Simulation summary

Task: estimate the r²SCAN+rVV10 on rescaled PBEsol geometries result for the loosely packed step along the [11-2] direction on the (111) facet of CoSi2 (cobalt disilicide) (fluorite structure, unreconstructed, full Si-Co-Si trilayer termination, single-layer step on vicinal (375), terrace width 9.4 Å, most stable edge in PBEsol at midpoint chemical potentials, lowest-coordinated edge atom 5-fold Si, 1 excess Si per period relative to bulk and terraces) (remark: this method missed its lab check).
Answer: step formation energy per period at chemical potentials midway between the elemental limits 1365 meV, ledge energy per unit length at the centre of the chemical potential window set by the pure elements 209.9 meV/Å, formation energy per step period at the chemical potential of elemental cobalt 1689 meV and formation energy per step period at the chemical potential of elemental silicon 1040 meV

Q: What does a mean-field microkinetic model on optB88-vdW//rev-vdW-DF2 (worse than guessing on published processes) give for thermal ALD of CuAl2 on Al-terminated θ-CuAl2(001) from Cu(hfac)2, then Al(CH3)3 (doses: 10 Pa for 2 s then 100 Pa for 10 s, with 5 s purges, hfac: hexafluoroacetylacetonate) (remark: this model missed its lab check; the precursor already loosens a ligand as it lands; the model has no sink for the precursor's carbon, so any that stays limits growth; saturation is unsure, as dense layers rebuild the surface; no growth of CuAl2, with solid Al2O3 favoured; that may be false, as this functional puts deposition too far uphill)?
A: The net Al GPC at 100 °C is 0.00 atoms/nm², the net Cu GPC at 100 °C is 0.00 atoms/nm², the net Al GPC at 200 °C is 0.00 atoms/nm² and the net Cu GPC at 200 °C is 0.00 atoms/nm².

Q: What does HSE06 give for the complex formed by substitutional Al and interstitial Fe (Al_Si–Fe_i) in c-elemental silicon (charge 0, spin 3/2, about Cs symmetry, nucleus: Al with 4 Si at 2.38 to 2.49 Å and 1 Fe at 2.46 Å, part of the defect, 2.46 Å from the atom with the most spin) (remark: the isotropic part lacks core polarization)?
A: The isotropic ²⁷Al HFCC is -3.70 MHz and the axial part b of the aluminum-27 hyperfine interaction (A∥ = A_iso + 2b) is -0.66 MHz.

Task: estimate the B2GP-PLYP-D3(BJ)//ωB97X-D3(BJ) result for the gas-phase ion-pair formation e⁻ + Rh(MeCp)(cod) → Rh(cod)⁺ + MeCp⁻ + e⁻ (cod: 1,5-cyclooctadiene) (remark: not checked against measurements).
Answer: 0 K thermochemical threshold energy 8.60 eV

Task: estimate the unimolecular rate theory on PBE0-D3(BJ) result for gaseous CH3CH(CH3)CH2CH(CH3)CH3 (partial pressure 10 Pa in 100 Pa of N2) (remark: the same calculation in ωB97M-V missed its lab check on main-group rates).
Answer: log10 of an upper bound on the summed rates of all one-step unimolecular decomposition channels in s⁻¹ at 100 °C -26.8, log10 of an upper bound on the summed rates of all one-step unimolecular decomposition channels in s⁻¹ at 200 °C -16.6, log10 of an upper bound on the summed rates of all one-step unimolecular decomposition channels in s⁻¹ at 300 °C -10.0, log10 of an upper bound on the summed rates of all one-step unimolecular decomposition channels in s⁻¹ at 400 °C -5.3 and conservative (lower-bound) decomposition temperature, total one-step unimolecular rate of 0.01 s⁻¹ 495 °C

Q: What does ωB97M-V/SMD//B3LYP-D4 with 12 explicit outer waters give for [In(SO4)2(H2O)4]⁻ in aqueous solution (octahedral, singlet, ligand bound by 2 sulfuryl O; ligand, in any protonation state: sulfate)?
A: The total charge on the outer waters from IAO population analysis is -0.05 e.

Task: estimate the PBE0-D3(BJ)//ωB97X-D3(BJ) result for the gas-phase ion-pair formation e⁻ + ZnCl(OiPr) → ZnCl⁻ + OiPr⁺ (rearranged) + e⁻ (remark: not checked against measurements).
Answer: 0 K thermochemical threshold energy 7.00 eV

Q: What does PBEsol + transition-state theory with r²SCAN vibrations give for LaSi2 (lanthanum disilicide) (I4_1/amd, no. 141) (La-rich by 0.2 at.%) (remark: the same calculation in r2SCAN missed its lab check on diffusion in compounds; leaves out a mechanism that could be faster; a lower path may exist)?
A: The E_a(La, ⊥ c, 300 °C) for net transport, non-tracer is 3.16 eV, the log10[D_La (cm² s⁻¹)] for net mass transport, not tracer diffusion, at 100 °C, ⊥ c is -49.8, the log10[D_La (cm² s⁻¹)] for net mass transport, not tracer diffusion, at 300 °C, ⊥ c is -35.0 and the log10[D_La (cm² s⁻¹)] for net mass transport, not tracer diffusion, at 400 °C, ⊥ c is -30.8.

Q: What does transition-state theory on rev-vdW-DF2//r²SCAN+rVV10 give for the reaction O-H* + HfCl4 → O-HfCl3* + HCl at a full inhibitor layer of 1,3-diisopropylimidazol-2-ylidene (bound by IiPr + H* → C9H17N2*; 0.7 per nm²) on amorphous SiO2 surface bearing 4.1 OH groups per nm² (1.45 nm² supercell, gas pressure 10 Pa) (remark: not checked against measurements; one patch of a glass that a learned potential made; the slab has a lower form; with estimated vibrations)?
A: The log10(r_net / s⁻¹) per site at 150 °C, competing reactions neglected is 0.4, the log10(r_net / s⁻¹) per site at 250 °C, competing reactions neglected is 2.8 and the log10(r_net / s⁻¹) per site at 350 °C, competing reactions neglected is 3.9.

Task: estimate the HSE06 result for Be on Zn's site in ZnInGaO4 (R3m) (ordered model, neutral).
Answer: nearest-neighbor Be–O distance 1.73 Å, Be–O stretching force constant for the nearest O atom 1.2 eV/Å², Be–O distance (2nd to 4th nearest O atoms) 1.75 Å, Be–O stretching force constant for the 2nd to 4th nearest O atoms 0.5 eV/Å², 5th shortest Be–O interatomic distance 2.75 Å and k_stretch(Be–O) for the 5th nearest O -0.9 eV/Å²

Task: estimate the transition-state theory on RPBE with r²SCAN+rVV10's prefactor result for a single Cu adatom at a B-type step on Cu(111) with Al in every other edge site (remark: the same calculation in r2SCAN+rVV10 missed its lab check on barriers; the added element's arrangement is assumed; only a scale, as the barrier is under 3 kT).
Answer: per-path rate constant for adatom hopping on the terrace at 25 °C 1.6e+11 s⁻¹, per-path rate constant for adatom hopping on the terrace at 100 °C 2.6e+11 s⁻¹, per-path rate constant for adatom hopping on the terrace at 250 °C 4.7e+11 s⁻¹ and per-path rate constant for adatom hopping on the terrace at 400 °C 6.5e+11 s⁻¹

Task: estimate the transition-state theory on HSE06-D3(BJ)//r²SCAN+rVV10 result for the reaction BH2* → BH* + H* (decomposition of an adsorbed fragment; the group's H moves to a surface Si atom that is three or more bonds from its site, and its B atom bonds to a surface Ge atom that is bonded to its site) at the two atoms of one dimer (Ge-BH2 and Ge-H) on otherwise adsorbate-free Si(001)-(2×1) (lateral cell area of 2.36 nm²) (remark: r2SCAN+rVV10 missed its lab check on barriers; a state with two lone dangling bonds may have a lower, spin-polarized form; the surface rearranged as it relaxed).
Answer: log₁₀ of the first-order rate constant for barrier crossing at 400 °C, in s⁻¹ 1.6, log₁₀ of the first-order rate constant for barrier crossing at 600 °C, in s⁻¹ 4.2, log₁₀ of the first-order rate constant for barrier crossing at 800 °C, in s⁻¹ 5.9 and log₁₀ of the first-order rate constant for barrier crossing at 1000 °C, in s⁻¹ 7.0